Computed values

- aqueous [Bi(OH)2(H2O)4]⁺ ion, roughly octahedral, singlet: ωB97M-V/SMD//B3LYP-D4 with no outer waters lowest Bi–OH WBI 0.67, Bi–OH Wiberg bond order (highest value) 0.68, lowest Bi–O(H2O) WBI 0.07, Bi–H₂O Wiberg bond order (highest value) 0.25